| crystal | system | method | remark | result |
|---|---|---|---|---|
| H-terminated Si(110) (one H per surface Si atom) | etch step (*Si)(*SiH)Si(OH)2 + H2O(g) + NH3(g) → (*SiH)Si(OH)3 + *SiH + NH3(g) (H2O breaking the Si-Si back bond, with NH3 as the proton's relay; once the site has reacted with 1 H2O), supercell cross-section 1.25 nm² | r2SCAN+rVV10 | not checked against measurements | combined adsorption energy E<sub>ads</sub> of both molecules in the pre-reaction complex (negative if favourable) -1.03 eV; ΔE (separated reactants → separated products) -1.60 eV; ΔE on going from isolated reactants to isolated products at the preferred site among those tested -1.65 eV; reaction energy from separated reactants to adsorbed products -1.72 eV; energy required to desorb the volatile reaction product 0.12 eV |
| H-terminated Ge(111) (one H per surface Ge atom) | etch step (*Ge)3Ge(OH) + H2O(g) + H2O(g) → (*Ge)2Ge(OH)2 + *GeH + H2O(g) (H2O breaking the Ge-Ge back bond, with a second H2O as the proton's relay), supercell cross-section 1.25 nm² | RPBE//r2SCAN+rVV10 | not checked against measurements | combined adsorption energy E<sub>ads</sub> of both molecules in the pre-reaction complex (negative if favourable) -0.32 eV; ΔE (separated reactants → separated products) 1.24 eV; ΔE on going from isolated reactants to isolated products at the preferred site among those tested 1.17 eV; reaction energy from separated reactants to adsorbed products 1.18 eV; energy required to desorb the volatile reaction product 0.06 eV |
| amorphous Si<sub>2</sub>N<sub>2</sub>O with NH<sub>2</sub>, OH and NH surface densities of 1.7, 3.4 and 3.4 nm⁻², respectively | etch step (*N)(*O)2SiF + HF(g) + H2O(g) → (*N)(*O)SiF2 + *OH + H2O(g) (HF breaking the Si-O back bond, with H2O as the proton's relay), reacting Si with initial Si–F 1.59 Å, Si–O 1.62 and 1.62 Å and Si–N 1.70 Å, 1.62 Å bond cleaved, 1.18 nm² supercell | rev-vdW-DF2//r2SCAN+rVV10 | not checked against measurements; one patch of a glass that a learned potential made; one site of one small amorphous model; the surface is metastable, as it has a lower form | combined adsorption energy E<sub>ads</sub> of both molecules in the pre-reaction complex (negative if favourable) -1.47 eV; ΔE on going from isolated reactants to isolated products at the preferred site among those tested -0.39 eV |
| α-cristobalite SiO2(101) with 4.9 single silanols per nm² | reaction O-H* + SiCl4 + NMe3 → O-SiCl3* + NMe3·HCl (first ligand exchange), 1.63 nm² cell | RPBE//r2SCAN+rVV10 | not checked against measurements | E<sub>ads</sub> of both molecules co-adsorbed before reaction, negative when bound -0.06 eV; ΔE<sub>rxn</sub> (separated reactants → separated products) -0.56 eV; final-state energy with the by-product desorbed, referenced to the isolated reactants (best site found) -0.54 eV; reaction energy from isolated reactants to adsorbed products (before desorption) -1.02 eV; energy cost of releasing the product molecule from the surface into the gas phase 0.47 eV |
| β-Si<sub>3</sub>N<sub>4</sub>(0001) surface with 6.0 Cl atoms and 6.0 NH groups per nm² | etch step (*N)2(*NH)SiCl + HF(g) + H2O(g) → (*N)2SiClF + *NH2 + H2O(g) (HF breaking the Si-N back bond (to *NH), with H2O as the proton's relay), supercell cross-section 1.50 nm² | HSE06-D3(BJ)//r2SCAN+rVV10 with a ωB97M-V cluster correction | not checked against measurements | combined adsorption energy E<sub>ads</sub> of both molecules in the pre-reaction complex (negative if favourable) -0.64 eV |
| F/H-terminated AlN(10-10) (one F per surface Al, one H per surface N) | etch step *AlF + *N + HF(g) + H2O(g) → *AlF-F + *N-H + H2O(g), where F is shared with Al (HF splitting its H-F bond over AlF and N, with H2O as the proton's relay), supercell cross-section 0.93 nm² | RPBE//r2SCAN+rVV10 | not checked against measurements | combined adsorption energy E<sub>ads</sub> of both molecules in the pre-reaction complex (negative if favourable) -0.52 eV; ΔE (separated reactants → separated products) 2.15 eV; ΔE on going from isolated reactants to isolated products at the preferred site among those tested 0.70 eV; reaction energy from separated reactants to adsorbed products 2.02 eV |